Calculated properties

Calculations on Na₂CsAs (Fm3̄m) with r2SCAN yield a harmonic mean of the directional hole effective masses of 0.304 m_e, an elastic constant C11 of 45.82 GPa, an elastic constant C12 of 9.72 GPa and an elastic constant C44 of 0.25 GPa.
With HLE17, we obtain for RbGaP (C2/m) a harmonic mean of the directional hole effective masses of 0.507 m_e.